Within optB88-vdW//rev-vdW-DF2, the reaction Ru(Me-amd)2(CO)2(g) → Ru(s) + 2 CH3CHNCH3(g) + CH2NH(g) + HCN(g) + 2 CO(g) (Me-amd: N,N'-dimethylacetamidinate) (remark: this method missed its lab check, putting depositions too far uphill) is found to have a ΔEel for the reaction of 4.84 eV, a reaction free energy ΔG(T = 200 °C, pi = 1 bar for each gas) of 0.77 eV, a reaction free energy ΔG(T = 300 °C, pi = 1 bar for each gas) of 0.01 eV and a reaction free energy ΔG(T = 400 °C, pi = 1 bar for each gas) of -0.74 eV.

initially bare bixbyite In2O3(111), after adsorbing 5.1 HBr per nm² (1.78 nm² cell) was studied in HSE06//r2SCAN+rVV10 (remark: a rebuilt layer, which a real surface needn't reach), where its modification-induced vacuum level shift, measured against the potential deep inside the slab equals 0.95 eV.